DFT results

Within r2SCAN, an O atom (bonded to 2 Ga and 2 Zn; 2.81 Å from the defect) at interstitial H (charge -1; as a hydroxyl; nearest metals Zn at 2.4 Å, In at 2.7 Å, In at 2.8 Å, Ga at 2.9 Å and In at 3.1 Å) in amorphous In-Ga-Zn oxide (In:Ga:Zn = 2:2:1) (remark: not checked against measurements; a learned potential made the glass; metals trap two of the electrons, and in HSE06 such forms are almost never as stable as charge +1; without the cell's charged background, about 0.2 eV higher per unit of positive charge; with the core hole its sign may differ) is found to have an initial-state ΔBE(O 1s) vs. the O mean in the defect-free film of 1.07 eV and an initial-state ΔBE(O 1s) vs. the same atom without the defect of -0.09 eV.
An O atom (bonded to 3 In and 1 Zn; 3.94 Å from the defect) at an O vacancy (charge +2; the missing O was bonded to 1 In and 3 Zn; nearest metals Zn at 1.9 Å, In at 2.1 Å, Zn at 2.2 Å, Zn at 3.1 Å and Zn at 3.2 Å) in In-Zn-O in the amorphous phase (In:Zn at. ratio 1:1) was studied in r2SCAN (remark: not checked against measurements; a learned potential made the glass; without the cell's charged background, about 0.2 eV higher per unit of positive charge; with the core hole its sign may differ), where its initial-state ΔBE(O 1s) vs. the O mean in the defect-free film equals 0.31 eV and its initial-state ΔBE(O 1s) vs. the same atom without the defect equals -0.10 eV.